Computed values

TiW6Re3 (P4/mmm, no. 123), wavelength: 633, thickness: 10 | PBEsol | average 400–700 nm optical absorption per particle volume for a small spherical nanoparticle in water 9.6 μm² per μm³ | average 700–1350 nm optical absorption per particle volume for a small spherical nanoparticle in water 4.2 μm² per μm³ | mean imaginary relative permittivity ε″ due to interband transitions in the 800–2500 nm range 83.6
MnHg2In4Pb2 (P2/m), wavelength: 633, thickness: 10 | r2SCAN | average 400–700 nm optical absorption per particle volume for a small spherical nanoparticle in water 12.5 μm² per μm³ | average 700–1350 nm optical absorption per particle volume for a small spherical nanoparticle in water 2.5 μm² per μm³ | mean imaginary relative permittivity ε″ due to interband transitions in the 800–2500 nm range 65.8
Sr3Ca2Ge (P4132), wavelength: 633, thickness: 10 | r2SCAN | average 400–700 nm optical absorption per particle volume for a small spherical nanoparticle in water 53.8 μm² per μm³ | average 700–1350 nm optical absorption per particle volume for a small spherical nanoparticle in water 8.1 μm² per μm³ | mean imaginary relative permittivity ε″ due to interband transitions in the 800–2500 nm range 30.1
Na2Zn11Al6 (R-3m, no. 166), wavelength: 633, thickness: 10 | PBEsol | average 400–700 nm optical absorption per particle volume for a small spherical nanoparticle in water 6.2 μm² per μm³ | average 700–1350 nm optical absorption per particle volume for a small spherical nanoparticle in water 1.7 μm² per μm³ | mean imaginary relative permittivity ε″ due to interband transitions in the 800–2500 nm range 95.8
SnBi6Sb2Se (R3m, no. 160) | r2SCAN+rVV10 | average 400–700 nm optical absorption per particle volume for a small spherical nanoparticle in water 8.0 μm² per μm³
SnBi8Se (R3m, no. 160) | r2SCAN+rVV10 | average 400–700 nm optical absorption per particle volume for a small spherical nanoparticle in water 8.0 μm² per μm³
Li2Bi2O5 (C2/m) | r2SCAN | average 400–700 nm optical absorption per particle volume for a small spherical nanoparticle in water 16.3 μm² per μm³
Ho5In3Al (P6_3/mcm, no. 193), wavelength: 633, thickness: 10 | PBEsol | average 400–700 nm optical absorption per particle volume for a small spherical nanoparticle in water 22.8 μm² per μm³ | average 700–1350 nm optical absorption per particle volume for a small spherical nanoparticle in water 4.9 μm² per μm³ | mean imaginary relative permittivity ε″ due to interband transitions in the 800–2500 nm range 47.6
Bi7Te (Pnnm, no. 58), wavelength: 633, thickness: 10 | r2SCAN+rVV10 | average 400–700 nm optical absorption per particle volume for a small spherical nanoparticle in water 7.3 μm² per μm³ | average 700–1350 nm optical absorption per particle volume for a small spherical nanoparticle in water 1.7 μm² per μm³ | mean imaginary relative permittivity ε″ due to interband transitions in the 800–2500 nm range 72.6